DFT results

According to optB88-vdW, a gallium atom occupying a silicon lattice site (site 7 of 13) in Ge$_{3}$Si$_{13}$ in Pm (3.85% Ga doping) has a calculated widest gap near the Fermi level of 0.444 eV and a calculated gap between filled and empty levels of 0.000 eV.

At the DFT (PBE) level, a neutral selenium vacancy defect (3-fold site) in CdBe$_{4}$SSe$_{4}$ in Imm2 (30-atom supercell) shows a mean outward shift of the defect site's first shell of neighbours of 0.197 Å and a largest shift of a host atom of 1.335 Å.

At the PBE0 level, a chlorine atom occupying an oxygen lattice site (site 3 of 3) in KLaTi$_{2}$O$_{6}$ in P4/mmm (8.33% Cl doping) shows a calculated gap between filled and empty levels of 0.000 eV.

At the DFT-LDA level, a 2D sheet of W$_{2}$MoS$_{6}$ in Cm (thickness 1 layer) shows an ionization potential of 6.04 eV.

At the r2SCAN meta-GGA level, a silver atom occupying a strontium lattice site in cubic strontium fluoride (1 out of 8) shows a lattice constant a of 5.758 Å, a mean distance from the doped site to its 8 nearest neighbours of 2.425 Å and a change in volume per atom of -2.067 %.

At the DFT (PBEsol) level, a (11-20)-oriented surface of CSi$_{3}$ in P3m1 (t$_{film}$ = 11.8 Å) shows a density of states within about 0.2 eV of the Fermi level of 0.186 states/eV per atom.

According to r2SCAN+D3(BJ)-ATM, the (010) surface of Al2GeSiO7 in Cm (3.9 Å film) (remark: doubtful: the cell's symmetry or starting geometry may have kept it from a lower structure) has a surface energy of 2.49 J/m2.

At the PBE+D3(BJ) level, Bi$_{2}$InSbTe$_{6}$ in Cm shows a density of states within about 0.4 eV of the Fermi level of 0.174 states/eV per atom.

At the DFT (PBE) level, the (010) surface of Mo2AsP in Pmc21 (6.4 Å film) shows a surface energy of 2.16 J/m2.

At the r2SCAN meta-GGA level, a (100)-oriented surface of IrCoGeSi in P2$_{1}$ (t$_{film}$ = 13.9 Å) shows a work function of 4.61 eV.

According to DFT (PBE), Fe$_{2}$CoPd in P4/mmm has a bulk modulus of 169 GPa.

According to DFT (PBE), rock salt nickel oxide (remark: not the ground state) has a lattice constant a of 4.213 Å, a density of 6.635 g/cm³, a mean distance to the nearest neighbour of 2.106 Å and a shortest distance between two atoms of 2.106 Å. When NiO (Fm-3m) is measured, a = 4.19 Å (cF8) and the density is 6.81 g/cm³.